DFT results

Formula, Symmetry, Method, G_VRH [GPa], Hill Young's modulus EH [GPa], Largest normal-mode wavenumber at the simulation cell's Brillouin-zone center [cm⁻¹], νH, Longitudinal acoustic velocity (polycrystalline average) [km s⁻¹], vt (polycrystal) [km s⁻¹]
Co5Si3, Cmmm, DFT-PBEsol, 141.6, 358.6, 473.9, 0.267, 7.615, 4.295